{"compound": "a-HfSiO₄", "system": "S_{Hf} center, site-averaged", "method": "HSE06", "remark": "this method missed its lab check; a learned potential made the glass; often inside a band", "vertical charge transition level above the VBM, charge +1 to +2 [eV]": -0.43, "energy separation from the vertical +1 → +2 level up to the conduction band edge [eV]": 6.36}
{"compound": "a-In₂₀.₂Sn₉.₁W₅.₆O₆₅.₂", "method": "r²SCAN+rVV10", "remark": "a learned potential made the glass", "⟨Z*⟩ of In [e]": 3.41, "⟨Z*⟩ of O [e]": -2.12, "⟨Z*⟩ of Sn [e]": 4.14, "⟨Z*⟩ of W [e]": 5.68}
{"compound": "amorphous MgAl2O4", "method": "r²SCAN+rVV10", "remark": "a learned potential made the glass", "harmonic phonon specific heat at 100 K [J/g·K]": 0.245, "harmonic phonon specific heat at 150 K [J/g·K]": 0.429, "harmonic phonon specific heat at 200 K [J/g·K]": 0.588, "harmonic phonon specific heat at 250 K [J/g·K]": 0.717, "harmonic phonon specific heat at room temperature [J/g·K]": 0.818, "harmonic phonon specific heat at 400 K [J/g·K]": 0.955}
{"compound": "a-Ta₂O₅", "system": "Tiᵢ center, site-averaged", "method": "HSE06", "remark": "this method failed its lab check; a learned potential made the glass", "effective electron–electron correlation energy U (charge state +3) [eV]": 0.95}
{"compound": "amorphous Si61Al39 oxynitride with 47% N", "method": "r²SCAN+rVV10", "remark": "a learned potential made the glass", "ρ [g/cm³]": 2.879, "modulus of elasticity [GPa]": 166.122, "average cation coordination number": 4.123, "average bond length [angstrom]": 1.757, "formation energy per atom (E_form) [eV atom⁻¹]": -2.090}
{"compound": "a-Si–Y–Al–O–N (24.4 at.% Si, 10.2 at.% Y, 3 at.% Al, 49.9 at.% O and 12.5 at.% N)", "method": "r²SCAN+rVV10", "remark": "a learned potential made the glass; this method failed its lab check; its conductivities tend to be low", "κAF(300 K) [W/(m K)]": 0.853, "thermal diffusivity at room temperature [mm²/s]": 0.417}
{"compound": "a-AsSe (atomic ratio As:Se = 22:78)", "method": "r²SCAN+rVV10", "remark": "a learned potential made the glass", "⟨Z*⟩ of As [e]": 1.73, "⟨Z*⟩ of Se [e]": -0.49}
{"compound": "a-Al₂₄.₃Zr₉Si₄.₁O₆₂.₆", "method": "r²SCAN+rVV10", "remark": "a learned potential made the glass; this method failed its lab check; its conductivities tend to be low", "600 K thermal conductivity by the Allen-Feldman (AF) method [W/(m K)]": 1.37}